Crystal, Symmetry, Case, Theory, Remark, Result
Sc4CdPb (11-20), P-6m2, d_slab = 10.0 Å, GGA-PBEsol, -, density of states within about 0.2 eV of the Fermi level 1.431 states/eV per atom
Ni3Zn2Ga (110), P4/mmm, d_slab = 3.9 Å, LDA, -, density of states within about 0.2 eV of the Fermi level 0.655 states/eV per atom
Ni2InSb, Pmn21, "(100) surface, 7.6 Å film", r²SCAN, -, density of states within about 0.2 eV of the Fermi level 0.495 states/eV per atom
Si2CGe, P3m1, -, GGA-PBEsol, -, density of states within about 0.2 eV of the Fermi level 0.189 states/eV per atom
B2 AlNi (110), -, d_slab = 10.2 Å, GGA-PBE, -, density of states within about 0.2 eV of the Fermi level 0.491 states/eV per atom
WMoB2 (100), I-4m2, d_slab = 6.2 Å, GGA-PBEsol, -, density of states within about 0.2 eV of the Fermi level 0.606 states/eV per atom
CoFe, R-3m, "(11-20) surface, 8.9 Å film", GGA-PBE, -, density of states within about 0.2 eV of the Fermi level 1.207 states/eV per atom; spin polarisation near the Fermi level -69.54 %; largest spin moment on one atom 2.940 μB
orthorhombic NiGe, Pnma, "(100) surface, 10.8 Å film", GGA-PBEsol, doubtful, density of states within about 0.2 eV of the Fermi level 0.444 states/eV per atom
dicobalt boride (101), I4/mcm, d_slab = 8.0 Å, GGA-PBEsol, -, density of states within about 0.2 eV of the Fermi level 1.204 states/eV per atom; spin polarisation near the Fermi level -57.31 %; largest spin moment on one atom 1.210 μB
Cu3Al2, -, "slab cut parallel to the (001) plane, ~10 Å slab cut parallel to {103} of the tetragonal parent structure, with In occupying the outermost Al sites", LDA, doubtful, density of states within about 0.2 eV of the Fermi level 0.329 states/eV per atom
CoCuSn2, P-3m1, "(11-20) surface, 6.0 Å film", GGA-PBEsol, -, density of states within about 0.2 eV of the Fermi level 0.702 states/eV per atom
CuZn (10-10), R-3m, d_slab = 3.8 Å, WC, doubtful, density of states within about 0.2 eV of the Fermi level 0.342 states/eV per atom